VSi2 in P6222, free-standing 0.41 nm thick (10-11) film, 9 atomic layers, both faces Si-terminated and cut 0.60 Å above the next Si layer, 300 K, current along [11-2-3] by RPBE on rescaled r²SCAN geometries (remark: not checked against measurements) -> ballistic conductance per unit width 1.17 G₀/nm, ballistic conductance normalised to cross-sectional area 0.219 ×10¹⁵ S/m², per-area ballistic conductance ratio (G/A)/(G/A)_bulk 0.489, conductivity normalised by its bulk value at the same constant τ 0.229, majority-spin fraction of the ballistic conductance 45 %
OsAl in Pm-3m, freestanding 0.78 nm thick membrane with (111) surface orientation, made, thickness 9 atomic layers, two Al-terminated surfaces, T = 300 K, I ∥ [10-1] by PBEsol on rescaled r²SCAN geometries (remark: not checked against measurements) -> ballistic conductance per unit width 8.00 G₀/nm, ballistic conductance normalised to cross-sectional area 0.797 ×10¹⁵ S/m², per-area ballistic conductance ratio (G/A)/(G/A)_bulk 0.581, conductivity normalised by its bulk value at the same constant τ 0.265
Ni in Fm-3m, freestanding 1.8 nm thick membrane with (111) surface orientation, made, 9-monolayer film, J ∥ [1-21], 300 K by RPBE on rescaled PBEsol geometries (remark: not checked against measurements) -> ballistic conductance per unit width 34.2 G₀/nm, ballistic conductance normalised to cross-sectional area 1.44 ×10¹⁵ S/m², per-area ballistic conductance ratio (G/A)/(G/A)_bulk 0.829, conductivity normalised by its bulk value at the same constant τ 0.848, majority-spin fraction of the ballistic conductance 33 %
Pt2Si in I4/mmm, freestanding 0.41 nm thick membrane with (112) surface orientation, made, 2-monolayer film, J ∥ [1-10], 300 K by RPBE on rescaled r²SCAN geometries (remark: not checked against measurements) -> ballistic conductance per unit width 3.45 G₀/nm, ballistic conductance normalised to cross-sectional area 0.648 ×10¹⁵ S/m², per-area ballistic conductance ratio (G/A)/(G/A)_bulk 1.22, conductivity normalised by its bulk value at the same constant τ 0.713
Al3Ir in P63/mmc, freestanding 1.49 nm thick membrane with (11-20) surface orientation, made, 7-monolayer film, J ∥ [0001], 300 K by RPBE on rescaled r²SCAN geometries (remark: not checked against measurements) -> G_ball/W (ΔE_F = -0.2 eV) 4.25 G₀/nm, G_ball/W (ΔE_F = -0.1 eV) 4.14 G₀/nm, G_ball/W (ΔE_F = +0.1 eV) 4.16 G₀/nm, G_ball/W (ΔE_F = +0.2 eV) 4.53 G₀/nm
Al3Ti in I4/mmm, freestanding 1.83 nm thick membrane with (101) surface orientation, made, D022, 21 layers thick, both faces Al-terminated, termination plane 0.87 Å over the next Al layer, T = 300 K, conduction along [010] by RPBE on rescaled r²SCAN geometries (remark: not checked against measurements) -> G_ball/W (ΔE_F = -0.2 eV) 11.9 G₀/nm, G_ball/W (ΔE_F = -0.1 eV) 11.0 G₀/nm, G_ball/W (ΔE_F = +0.1 eV) 8.72 G₀/nm, G_ball/W (ΔE_F = +0.2 eV) 7.63 G₀/nm
PtAl in P213, free-standing 0.73 nm thick (100) film, 6 atomic layers, both faces Al/Pt-terminated and cut 0.92 Å above the next Al/Pt layer, with 4.2 F atoms/nm² adsorbed in an ordered layer on the top face, 300 K, current along the more conductive in-plane <100> axis by PBEsol + non-self-consistent spin-orbit coupling on rescaled r²SCAN geometries (remark: not checked against measurements) -> G_ball/W (ΔE_F = -0.2 eV) 3.21 G₀/nm, G_ball/W (ΔE_F = -0.1 eV) 3.05 G₀/nm, G_ball/W (ΔE_F = +0.1 eV) 3.77 G₀/nm, G_ball/W (ΔE_F = +0.2 eV) 4.29 G₀/nm
Pd2Si in P-62m, freestanding 0.19 nm thick membrane with (0001) surface orientation, made, 1 atomic layer, both faces Pd/Si-terminated and cut 1.75 Å above the next Pd/Si layer, T = 300 K, current along [1-100] by PBEsol on rescaled r²SCAN geometries (remark: not checked against measurements) -> G_ball/W (ΔE_F = -0.2 eV) 2.91 G₀/nm, G_ball/W (ΔE_F = +0.1 eV) 3.66 G₀/nm